Calculated properties

cassiterite (SnO2), pair made of a substitutional indium impurity at the tin site and a substitutional indium impurity at the tin site, charge 0, spin 1, about Cs symmetry, nucleus: Sn with 6 O at 2.05 to 2.08 Å, 7.4 Å from the atom with the most spin, mean of 2 alike; DD-PBE0 on HSE06 geometries (remark: the isotropic part lacks core polarization); isotropic ¹¹⁹Sn hyperfine coupling constant A_iso: 8.77 MHz; A_dip(¹¹⁹Sn) (A∥ = A_iso + 2A_dip): -0.48 MHz